Computed values

1. TiN(100) (bare) versus OH-terminated a-SiO2 at 4.1 per nm², initial uptake of RuO4 after the inhibitor N,N-dimethylaniline (100 Pa; a full layer wherever it stays), under 10 Pa of precursor: transition-state theory on r2SCAN+rVV10 (no better than guessing on published processes) (remark: this method missed its lab check on sticking probabilities; first steps on ideal surfaces, not a film's selectivity; one patch of a glass that a learned potential made; the limits are for a further step that takes 1 s or no time; the slab has a lower form; this approach missed its lab check on selectivity) lower limit of log10 of the uptake rate on TiN(100) over that on SiO2 (150 °C) 11.3, lower limit of log10 of the uptake rate on TiN(100) over that on SiO2 (250 °C) 10.0, lower limit of log10 of the uptake rate on TiN(100) over that on SiO2 (350 °C) 9.1, upper limit of log10 of the uptake rate on TiN(100) over that on SiO2 (150 °C) 23.4, upper limit of log10 of the uptake rate on TiN(100) over that on SiO2 (250 °C) 22.0, upper limit of log10 of the uptake rate on TiN(100) over that on SiO2 (350 °C) 21.1